## HfTaCAs (P-6m2)
r²SCAN results
quadrupole coupling size (Ta): 279 MHz
highest NQR line (Ta): 59.9 MHz
field gradient Vzz (C): -0.01 ×10²¹ V/m²

## SnS (P4/m)
r²SCAN + spin-orbit coupling results
r2SCAN gap with the coupling: 0.87 eV
lab value: SnS (herzenbergite, Pnma): band gap 1.1 eV (indirect)

## YZrS (P4/nmm)
r²SCAN results
bulk modulus: 88 GPa

## CrV<sub>2</sub>Te<sub>2</sub>Se<sub>4</sub> (Pc)
r²SCAN+rVV10 results
largest spin moment within a sphere: 2.84 μB

## CaPd2Al9 (I41/amd)
r²SCAN results
volume: 17.1 Å³ per atom

## Li<sub>4</sub>SnSe<sub>4</sub> (Pnma)
r²SCAN shifted to the HSE06 gap results
calculated onset above band gap: 0.11 eV
onset of direct absorption at 10 per μm: 2.89 eV
direct absorption at 589 nm: 0.00 per μm
efficiency of an ideal solar cell 0.5 μm thick by direct absorption: 8.1 %

## BaCa<sub>3</sub>Pt (P-1)
r²SCAN+rVV10 results
field gradient Vzz (Ba): -4.17 ×10²¹ V/m²
field gradient's asymmetry (Ba): 0.94
quadrupole coupling size (Ba): 23.8 MHz
highest NQR line (Ba): 13.6 MHz

## CsNa2Cd2F7 (I4/mmm)
r²SCAN results
electron density of states mass: 0.49 m_e
effective density of conduction states at 300 K: 8.7e+18 per cm³
distance to the next conduction band: 1.60 eV
hole mass: 1.1 m_e
hole density of states mass: 3.6 m_e
effective density of valence states at 300 K: 1.7e+20 per cm³

## Y<sub>4</sub>Pd<sub>3</sub>Al<sub>16</sub> (P4/mmm)
r²SCAN results
mean interband ε2 from 800 to 2500 nm: 32

## Pb2SiO4 (P-1)
r²SCAN results
mean Bader charge (Pb): 1.35 e
mean Bader charge (Si): 3.32 e
mean Bader charge (O): -1.50 e

## La<sub>2</sub>CuTiS<sub>5</sub> (Cmc2<sub>1</sub>)
r²SCAN shifted to the HSE06 gap results
refractive index at long wavelengths: 2.96
electronic permittivity: 8.74
refractive index at 589 nm: 3.43
birefringence at long wavelengths: 0.063
birefringence at 589 nm: 0.379
onset of direct absorption at 1 per μm: 1.58 eV

## TlMo<sub>3</sub>Se<sub>3</sub> (P6<sub>3</sub>/m)
r²SCAN+rVV10 results
reflectance (450 nm): 44 %
reflectance (550 nm): 46 %
reflectance (633 nm): 41 %
reflectance (650 nm): 40 %